clean Ru(0001), reaction BuPO3H2 → C4H10O3P* + H* (by C-H scission; BuPO3H2 = butylphosphonic acid), slab cell with a surface area of 1.01 nm²
functional: rev-vdW-DF2//r2SCAN+rVV10
remark: r2SCAN+rVV10 missed its lab check on barriers; crowded by its periodic images
ETS − EIS, with the adsorbed state as initial state (IS): 0.69 eV
apparent activation energy relative to the separated reactants: -0.77 eV

the reaction Pt(acac)* + H* → Pt* + Hacac* on Pt(111), Hacac: acetylacetone (enol), acac: acetylacetonate
functional: r2SCAN+rVV10//rev-vdW-DF2
remark: this method puts whole depositions too far uphill
ΔEr (each adsorbed species calculated separately): 0.17 eV